{"compound": "rutile SnO2", "space_group": "P4_2/mnm", "system": "+2.25% shear strain between [100] and [001]", "method": "rigid-ion Morse (force field)", "remark": "without LO-TO splitting", "highest phonon wavenumber at q = 0 (without LO–TO splitting) [cm-1]": 858, "experiment": "unstrained SnO2 (rutile, P42/mnm): highest zone-centre phonon 782 cm⁻¹ (single crystal, B2g)"}